Calculated properties

rutile SnO₂, tin-site antimony, charge state +1, free-carrier scattering neglected, defect concentration 1 × 10²⁰ cm⁻³ | PBEsol (partly with r2SCAN force constants) + T-matrix and Boltzmann transport (remark: the same calculation in r2SCAN missed its lab check on dopants that give free carriers) | average inverse relaxation time for phonon-defect scattering at 1.5 THz (mass term only) 0.00071 ns⁻¹ | average inverse relaxation time for phonon-defect scattering at 2 THz (mass term only) 0.0029 ns⁻¹ | average inverse relaxation time for phonon-defect scattering at 3 THz (mass term only) 0.042 ns⁻¹ | average inverse relaxation time for phonon-defect scattering at 4 THz (mass term only) 0.064 ns⁻¹ | average inverse relaxation time for phonon-defect scattering at 6 THz (mass term only) 0.048 ns⁻¹ | average inverse relaxation time for phonon-defect scattering at 8 THz (mass term only) 0.086 ns⁻¹
zincite (ZnO), zinc-site arsenic, charge state +1, free-carrier scattering neglected, defect concentration 1 × 10²⁰ cm⁻³ | PBEsol (partly with r2SCAN force constants) + T-matrix and Boltzmann transport (remark: the same calculation in r2SCAN missed its lab check on dopants that give free carriers; the longest shear waves are probably too slow; rough, as an atom is too loosely held to be harmonic; rough, as it relaxed to another structure than r2SCAN's; that move may be an artifact of one k-point) | average inverse relaxation time for phonon-defect scattering at 0.5 THz (mass term only) 0.00027 ns⁻¹ | average inverse relaxation time for phonon-defect scattering at 1 THz (mass term only) 0.0043 ns⁻¹
zinc-blende GeSi, germanium-site hafnium, ordered structure, neutral charge state, off-center Hf, defect concentration 1×10²⁰ cm⁻³ | r2SCAN + T-matrix and Boltzmann transport (remark: this method missed its lab check; the real, disordered material conducts heat much less well) | average inverse relaxation time for phonon-defect scattering at 0.5 THz (mass term only) 0.022 ns⁻¹ | average inverse relaxation time for phonon-defect scattering at 1 THz (mass term only) 0.45 ns⁻¹ | average inverse relaxation time for phonon-defect scattering at 1.5 THz (mass term only) 4.0 ns⁻¹ | average inverse relaxation time for phonon-defect scattering at 2 THz (mass term only) 44 ns⁻¹ | average inverse relaxation time for phonon-defect scattering at 3 THz (mass term only) 56 ns⁻¹ | average inverse relaxation time for phonon-defect scattering at 4 THz (mass term only) 35 ns⁻¹
wurtzite AlN (P63mc), B on N's site, charge -2, no free-carrier scattering, 1e20 defects/cm³ | r2SCAN + T-matrix and Boltzmann transport (remark: this method missed its lab check on dopants that give free carriers; the change in the bonds probably reaches beyond the atoms calculated) | average inverse relaxation time for phonon-defect scattering at 2 THz (mass term only) 0.0015 ns⁻¹ | average inverse relaxation time for phonon-defect scattering at 3 THz (mass term only) 0.0076 ns⁻¹ | average inverse relaxation time for phonon-defect scattering at 4 THz (mass term only) 0.024 ns⁻¹ | average inverse relaxation time for phonon-defect scattering at 6 THz (mass term only) 0.13 ns⁻¹ | average inverse relaxation time for phonon-defect scattering at 8 THz (mass term only) 0.63 ns⁻¹ | average inverse relaxation time for phonon-defect scattering at 12 THz (mass term only) 0.42 ns⁻¹
4H-SiC (P6₃mc), carbon-site lithium, 4H, C k site, +3 charge state, off-center Li, resembling a vacancy–interstitial pair, free-carrier scattering neglected, defect concentration 1×10²⁰ cm⁻³ | HSE06 (partly with r2SCAN force constants) + T-matrix and Boltzmann transport (remark: the same calculation in r2SCAN missed its lab check on dopants that give free carriers; from a small supercell, whose images affect the defect strongly) | average inverse relaxation time for phonon-defect scattering at 2 THz (mass term only) 0.0023 ns⁻¹ | average inverse relaxation time for phonon-defect scattering at 3 THz (mass term only) 0.011 ns⁻¹ | average inverse relaxation time for phonon-defect scattering at 4 THz (mass term only) 0.036 ns⁻¹ | average inverse relaxation time for phonon-defect scattering at 6 THz (mass term only) 0.19 ns⁻¹ | average inverse relaxation time for phonon-defect scattering at 8 THz (mass term only) 0.74 ns⁻¹ | average inverse relaxation time for phonon-defect scattering at 12 THz (mass term only) 1.4 ns⁻¹
bixbyite In₂O₃, indium-site tin, In site with S₆ symmetry, charge state +1, free-carrier scattering neglected, defect concentration 1 × 10²⁰ cm⁻³ | HSE06 (partly with r2SCAN force constants) + T-matrix and Boltzmann transport (remark: the same calculation in r2SCAN missed its lab check on dopants that give free carriers) | average inverse relaxation time for phonon-defect scattering at 0.5 THz (mass term only) 1.7e-05 ns⁻¹ | average inverse relaxation time for phonon-defect scattering at 1 THz (mass term only) 0.00028 ns⁻¹ | average inverse relaxation time for phonon-defect scattering at 1.5 THz (mass term only) 0.0016 ns⁻¹ | average inverse relaxation time for phonon-defect scattering at 2 THz (mass term only) 0.0062 ns⁻¹ | average inverse relaxation time for phonon-defect scattering at 3 THz (mass term only) 0.11 ns⁻¹ | average inverse relaxation time for phonon-defect scattering at 4 THz (mass term only) 0.11 ns⁻¹
α-Al2O3 (R-3c), Br on O's site, charge +1, no free-carrier scattering, 1e20 defects/cm³ | r2SCAN + T-matrix and Boltzmann transport (remark: this method missed its lab check on dopants that give free carriers) | average inverse relaxation time for phonon-defect scattering at 2 THz (mass term only) 0.47 ns⁻¹ | average inverse relaxation time for phonon-defect scattering at 3 THz (mass term only) 3.3 ns⁻¹ | average inverse relaxation time for phonon-defect scattering at 4 THz (mass term only) 19 ns⁻¹ | average inverse relaxation time for phonon-defect scattering at 6 THz (mass term only) 140 ns⁻¹ | average inverse relaxation time for phonon-defect scattering at 8 THz (mass term only) 71 ns⁻¹ | average inverse relaxation time for phonon-defect scattering at 12 THz (mass term only) 30 ns⁻¹
cubic BAs (F-43m), In on B's site, neutral, 1e20 defects/cm³ | PBEsol (partly with r2SCAN force constants) + T-matrix and Boltzmann transport (remark: the same calculation in r2SCAN missed its lab check; from a small supercell, whose images affect the defect strongly) | average inverse relaxation time for phonon-defect scattering at 1.5 THz (mass term only) 0.62 ns⁻¹ | average inverse relaxation time for phonon-defect scattering at 2 THz (mass term only) 2.6 ns⁻¹ | average inverse relaxation time for phonon-defect scattering at 3 THz (mass term only) 41 ns⁻¹ | average inverse relaxation time for phonon-defect scattering at 4 THz (mass term only) 95 ns⁻¹ | average inverse relaxation time for phonon-defect scattering at 6 THz (mass term only) 31 ns⁻¹ | average inverse relaxation time for phonon-defect scattering at 8 THz (mass term only) 39 ns⁻¹
zinc indium gallium oxide ZnInGaO₄ (R3m), indium-site boron, ordered host, q = 0, B relaxes off-site to an interstitial-like position next to a vacancy, n_def = 1 × 10²⁰ cm⁻³ | PBEsol (partly with r2SCAN force constants) + T-matrix and Boltzmann transport (remark: the same calculation in r2SCAN missed its lab check; the real, disordered material conducts heat much less well) | average inverse relaxation time for phonon-defect scattering at 0.5 THz (mass term only) 0.013 ns⁻¹ | average inverse relaxation time for phonon-defect scattering at 1 THz (mass term only) 0.19 ns⁻¹ | average inverse relaxation time for phonon-defect scattering at 1.5 THz (mass term only) 0.96 ns⁻¹ | average inverse relaxation time for phonon-defect scattering at 2 THz (mass term only) 1.9 ns⁻¹ | average inverse relaxation time for phonon-defect scattering at 3 THz (mass term only) 11 ns⁻¹ | average inverse relaxation time for phonon-defect scattering at 4 THz (mass term only) 30 ns⁻¹
zinc-blende GaP (F4̄3m), gallium-site hafnium, charge state +1, free-carrier scattering neglected, defect concentration 1 × 10²⁰ cm⁻³ | PBEsol (partly with r2SCAN force constants) + T-matrix and Boltzmann transport (remark: the same calculation in r2SCAN missed its lab check on dopants that give free carriers; from a small supercell, whose images affect the defect strongly) | average inverse relaxation time for phonon-defect scattering at 0.5 THz (mass term only) 0.029 ns⁻¹ | average inverse relaxation time for phonon-defect scattering at 1 THz (mass term only) 0.69 ns⁻¹ | average inverse relaxation time for phonon-defect scattering at 1.5 THz (mass term only) 9.1 ns⁻¹ | average inverse relaxation time for phonon-defect scattering at 2 THz (mass term only) 120 ns⁻¹ | average inverse relaxation time for phonon-defect scattering at 3 THz (mass term only) 27 ns⁻¹
bromellite (BeO), oxygen-site fluorine, charge state +1, free-carrier scattering neglected, defect concentration 1 × 10²⁰ cm⁻³ | PBEsol (partly with r2SCAN force constants) + T-matrix and Boltzmann transport (remark: the same calculation in r2SCAN missed its lab check on dopants that give free carriers) | average inverse relaxation time for phonon-defect scattering at 3 THz (mass term only) 0.0059 ns⁻¹ | average inverse relaxation time for phonon-defect scattering at 4 THz (mass term only) 0.019 ns⁻¹ | average inverse relaxation time for phonon-defect scattering at 6 THz (mass term only) 0.11 ns⁻¹ | average inverse relaxation time for phonon-defect scattering at 8 THz (mass term only) 0.47 ns⁻¹ | average inverse relaxation time for phonon-defect scattering at 12 THz (mass term only) 3.1 ns⁻¹ | average inverse relaxation time for phonon-defect scattering at 16 THz (mass term only) 3.7 ns⁻¹
beta-Si₃N₄, silicon-site indium, charge state -1, free-carrier scattering neglected, defect concentration 1 × 10²⁰ cm⁻³ | PBEsol (partly with r2SCAN force constants) + T-matrix and Boltzmann transport (remark: the same calculation in r2SCAN missed its lab check on dopants that give free carriers; this method makes the pure crystal's conductivity far too high) | average inverse relaxation time for phonon-defect scattering at 2 THz (mass term only) 2.0 ns⁻¹ | average inverse relaxation time for phonon-defect scattering at 3 THz (mass term only) 18 ns⁻¹ | average inverse relaxation time for phonon-defect scattering at 4 THz (mass term only) 73 ns⁻¹ | average inverse relaxation time for phonon-defect scattering at 6 THz (mass term only) 160 ns⁻¹ | average inverse relaxation time for phonon-defect scattering at 8 THz (mass term only) 80 ns⁻¹ | average inverse relaxation time for phonon-defect scattering at 12 THz (mass term only) 61 ns⁻¹
diamond cubic Si (Fd-3m), S on Si's site, charge +1, 1 unpaired electron, no free-carrier scattering, 1e20 defects/cm³ | r2SCAN + T-matrix and Boltzmann transport (remark: this method missed its lab check on dopants that give free carriers; leaves out scattering by the defect's spin or reorientation) | average inverse relaxation time for phonon-defect scattering at 1 THz (mass term only) 0.00053 ns⁻¹ | average inverse relaxation time for phonon-defect scattering at 1.5 THz (mass term only) 0.0029 ns⁻¹ | average inverse relaxation time for phonon-defect scattering at 2 THz (mass term only) 0.010 ns⁻¹ | average inverse relaxation time for phonon-defect scattering at 3 THz (mass term only) 0.088 ns⁻¹ | average inverse relaxation time for phonon-defect scattering at 4 THz (mass term only) 0.63 ns⁻¹ | average inverse relaxation time for phonon-defect scattering at 6 THz (mass term only) 1.0 ns⁻¹
MgO (Fm-3m), Ti on Mg's site, charge +2, no free-carrier scattering, 1e20 defects/cm³ | r2SCAN + T-matrix and Boltzmann transport (remark: this method missed its lab check on dopants that give free carriers) | average inverse relaxation time for phonon-defect scattering at 2 THz (mass term only) 0.095 ns⁻¹ | average inverse relaxation time for phonon-defect scattering at 3 THz (mass term only) 0.61 ns⁻¹ | average inverse relaxation time for phonon-defect scattering at 4 THz (mass term only) 2.8 ns⁻¹ | average inverse relaxation time for phonon-defect scattering at 6 THz (mass term only) 52 ns⁻¹ | average inverse relaxation time for phonon-defect scattering at 8 THz (mass term only) 49 ns⁻¹ | average inverse relaxation time for phonon-defect scattering at 12 THz (mass term only) 15 ns⁻¹
cubic GaAs, gallium-site barium, charge state -1, off-center Ba, free-carrier scattering neglected, defect concentration 1×10²⁰ cm⁻³ | HSE06 (partly with r2SCAN force constants) + T-matrix and Boltzmann transport (remark: the same calculation in r2SCAN missed its lab check on dopants that give free carriers; from a small supercell, whose images affect the defect strongly; rough, as an atom is too loosely held to be harmonic) | average inverse relaxation time for phonon-defect scattering at 0.5 THz (mass term only) 0.010 ns⁻¹ | average inverse relaxation time for phonon-defect scattering at 1 THz (mass term only) 0.24 ns⁻¹ | average inverse relaxation time for phonon-defect scattering at 1.5 THz (mass term only) 2.8 ns⁻¹ | average inverse relaxation time for phonon-defect scattering at 2 THz (mass term only) 29 ns⁻¹ | average inverse relaxation time for phonon-defect scattering at 3 THz (mass term only) 15 ns⁻¹ | average inverse relaxation time for phonon-defect scattering at 4 THz (mass term only) 3.4 ns⁻¹
monoclinic HfO₂ (P2₁/c), hafnium-site aluminum, charge state -1, free-carrier scattering neglected, defect concentration 1 × 10²⁰ cm⁻³ | HSE06 (partly with r2SCAN force constants) + T-matrix and Boltzmann transport (remark: the same calculation in r2SCAN missed its lab check on dopants that give free carriers; the host's anharmonic force constants fit less well than usual) | average inverse relaxation time for phonon-defect scattering at 1.5 THz (mass term only) 0.71 ns⁻¹ | average inverse relaxation time for phonon-defect scattering at 2 THz (mass term only) 2.2 ns⁻¹ | average inverse relaxation time for phonon-defect scattering at 3 THz (mass term only) 13 ns⁻¹ | average inverse relaxation time for phonon-defect scattering at 4 THz (mass term only) 37 ns⁻¹ | average inverse relaxation time for phonon-defect scattering at 6 THz (mass term only) 51 ns⁻¹ | average inverse relaxation time for phonon-defect scattering at 8 THz (mass term only) 20 ns⁻¹
alpha-Ga2O3 (R-3c), In on Ga's site, neutral, 1e20 defects/cm³ | PBEsol (partly with r2SCAN force constants) + T-matrix and Boltzmann transport (remark: the same calculation in r2SCAN missed its lab check) | average inverse relaxation time for phonon-defect scattering at 1.5 THz (mass term only) 0.14 ns⁻¹ | average inverse relaxation time for phonon-defect scattering at 2 THz (mass term only) 0.57 ns⁻¹ | average inverse relaxation time for phonon-defect scattering at 3 THz (mass term only) 7.9 ns⁻¹ | average inverse relaxation time for phonon-defect scattering at 4 THz (mass term only) 26 ns⁻¹ | average inverse relaxation time for phonon-defect scattering at 6 THz (mass term only) 20 ns⁻¹ | average inverse relaxation time for phonon-defect scattering at 8 THz (mass term only) 18 ns⁻¹
zinc-blende AlP, aluminum-site beryllium, charge state -1, free-carrier scattering neglected, defect concentration 1 × 10²⁰ cm⁻³ | PBEsol (partly with r2SCAN force constants) + T-matrix and Boltzmann transport (remark: the same calculation in r2SCAN missed its lab check on dopants that give free carriers) | average inverse relaxation time for phonon-defect scattering at 1 THz (mass term only) 0.018 ns⁻¹ | average inverse relaxation time for phonon-defect scattering at 1.5 THz (mass term only) 0.098 ns⁻¹ | average inverse relaxation time for phonon-defect scattering at 2 THz (mass term only) 0.35 ns⁻¹ | average inverse relaxation time for phonon-defect scattering at 3 THz (mass term only) 3.0 ns⁻¹ | average inverse relaxation time for phonon-defect scattering at 4 THz (mass term only) 15 ns⁻¹ | average inverse relaxation time for phonon-defect scattering at 6 THz (mass term only) 59 ns⁻¹
zinc-blende InP (F4̄3m), phosphorus-site hydrogen, zero net charge, vacancy-interstitial-type complex with hydrogen off-center, concentration 1x10^20 cm^-3 | HSE06 (partly with r2SCAN force constants) + T-matrix and Boltzmann transport (remark: the same calculation in r2SCAN missed its lab check) | average inverse relaxation time for phonon-defect scattering at 0.5 THz (mass term only) 0.0030 ns⁻¹ | average inverse relaxation time for phonon-defect scattering at 1 THz (mass term only) 0.055 ns⁻¹ | average inverse relaxation time for phonon-defect scattering at 1.5 THz (mass term only) 0.38 ns⁻¹ | average inverse relaxation time for phonon-defect scattering at 2 THz (mass term only) 2.1 ns⁻¹ | average inverse relaxation time for phonon-defect scattering at 3 THz (mass term only) 2.4 ns⁻¹
C (Fd3̄m), substitutional fluorine atom, charge state +2, 1 unpaired electron, free-carrier scattering neglected, defect concentration 1 × 10²⁰ cm⁻³ | r2SCAN + T-matrix and Boltzmann transport (remark: this method missed its lab check on dopants that give free carriers; leaves out scattering by the defect's spin or reorientation) | average inverse relaxation time for phonon-defect scattering at 4 THz (mass term only) 0.015 ns⁻¹ | average inverse relaxation time for phonon-defect scattering at 6 THz (mass term only) 0.082 ns⁻¹ | average inverse relaxation time for phonon-defect scattering at 8 THz (mass term only) 0.30 ns⁻¹ | average inverse relaxation time for phonon-defect scattering at 12 THz (mass term only) 2.3 ns⁻¹ | average inverse relaxation time for phonon-defect scattering at 16 THz (mass term only) 16 ns⁻¹ | average inverse relaxation time for phonon-defect scattering at 24 THz (mass term only) 26 ns⁻¹
rutile GeO2 (P42/mnm), F on O's site, charge +1, no free-carrier scattering, 1e20 defects/cm³ | r2SCAN + T-matrix and Boltzmann transport (remark: this method missed its lab check on dopants that give free carriers) | average inverse relaxation time for phonon-defect scattering at 1.5 THz (mass term only) 0.00026 ns⁻¹ | average inverse relaxation time for phonon-defect scattering at 2 THz (mass term only) 0.00079 ns⁻¹ | average inverse relaxation time for phonon-defect scattering at 3 THz (mass term only) 0.0038 ns⁻¹ | average inverse relaxation time for phonon-defect scattering at 4 THz (mass term only) 0.011 ns⁻¹ | average inverse relaxation time for phonon-defect scattering at 6 THz (mass term only) 0.11 ns⁻¹ | average inverse relaxation time for phonon-defect scattering at 8 THz (mass term only) 0.83 ns⁻¹
zinc-blende GaSb (F4̄3m), gallium-site carbon, charge state +1, free-carrier scattering neglected, defect concentration 1 × 10²⁰ cm⁻³ | HSE06 (partly with r2SCAN force constants) + T-matrix and Boltzmann transport (remark: the same calculation in r2SCAN missed its lab check on dopants that give free carriers) | average inverse relaxation time for phonon-defect scattering at 0.5 THz (mass term only) 0.011 ns⁻¹ | average inverse relaxation time for phonon-defect scattering at 1 THz (mass term only) 0.21 ns⁻¹ | average inverse relaxation time for phonon-defect scattering at 1.5 THz (mass term only) 2.3 ns⁻¹ | average inverse relaxation time for phonon-defect scattering at 2 THz (mass term only) 13 ns⁻¹ | average inverse relaxation time for phonon-defect scattering at 3 THz (mass term only) 16 ns⁻¹
c-BN, boron-site antimony, neutral, defect concentration 1 × 10²⁰ cm⁻³ | PBEsol (partly with r2SCAN force constants) + T-matrix and Boltzmann transport (remark: the same calculation in r2SCAN missed its lab check; from a small supercell, whose images affect the defect strongly) | average inverse relaxation time for phonon-defect scattering at 3 THz (mass term only) 3.0 ns⁻¹ | average inverse relaxation time for phonon-defect scattering at 4 THz (mass term only) 16 ns⁻¹ | average inverse relaxation time for phonon-defect scattering at 6 THz (mass term only) 700 ns⁻¹ | average inverse relaxation time for phonon-defect scattering at 8 THz (mass term only) 230 ns⁻¹ | average inverse relaxation time for phonon-defect scattering at 12 THz (mass term only) 64 ns⁻¹ | average inverse relaxation time for phonon-defect scattering at 16 THz (mass term only) 60 ns⁻¹